DFT results

With HSE06 + SOC, we obtain for electrons in the conduction band of CuScS2 (space group P3m1) a Seebeck coefficient S at T = 600 K and doping concentration 1e+18 cm⁻³ of -689 μV K⁻¹, a Seebeck coefficient S at T = 600 K and doping concentration 1e+19 cm⁻³ of -492 μV K⁻¹, a Seebeck coefficient S at T = 600 K and doping concentration 1e+20 cm⁻³ of -297 μV K⁻¹ and a Seebeck coefficient S at T = 600 K and doping concentration 1e+21 cm⁻³ of -132 μV K⁻¹.
Calculations on p-type transport in antimony(III) telluride (Sb2Te3) (space group P-3m1) with r2SCAN + SOC (remark: The undoped crystal's own electrons and holes change the coefficient by 10 μV/K or more up to 10¹⁸ per cm³ at 300 K, up to 10¹⁹ at 600 K and up to 10²⁰ at 900 K, and the second set's often at heavier doping and lower temperature too. Those values hang on the gap, and on giving electrons and holes the same relaxation time. r2SCAN usually makes a gap too narrow. HSE06 gives these bands a gap of 0.16 eV) yield a Seebeck coefficient S at T = 600 K and doping concentration 1e+18 cm⁻³ of 21 μV K⁻¹, a Seebeck coefficient S at T = 600 K and doping concentration 1e+19 cm⁻³ of 179 μV K⁻¹, a Seebeck coefficient S at T = 600 K and doping concentration 1e+20 cm⁻³ of 182 μV K⁻¹ and a Seebeck coefficient S at T = 600 K and doping concentration 1e+21 cm⁻³ of 87 μV K⁻¹.
Calculations on electrons in CIPS (CuInP2S6) (space group Cc) with r2SCAN + SOC yield a Seebeck coefficient S at T = 600 K and doping concentration 1e+18 cm⁻³ of -468 μV K⁻¹, a Seebeck coefficient S at T = 600 K and doping concentration 1e+19 cm⁻³ of -274 μV K⁻¹, a Seebeck coefficient S at T = 600 K and doping concentration 1e+20 cm⁻³ of -113 μV K⁻¹ and a Seebeck coefficient S at T = 600 K and doping concentration 1e+21 cm⁻³ of -57 μV K⁻¹.
Calculations on electrons in the conduction band of indium(III) antimonide (InSb) with r2SCAN + SOC (remark: The undoped crystal's own electrons and holes change the coefficient by 10 μV/K or more up to 10¹⁸ per cm³ at 600 K and up to 10¹⁹ at 900 K, and the second set's often at heavier doping and lower temperature too. Those values hang on the gap, and on giving electrons and holes the same relaxation time. r2SCAN can close a real gap. HSE06 gives these bands a gap of 0.12 eV) yield a Seebeck coefficient S at T = 600 K and doping concentration 1e+18 cm⁻³ of -82 μV K⁻¹ and a Seebeck coefficient S at T = 600 K and doping concentration 1e+19 cm⁻³ of -85 μV K⁻¹.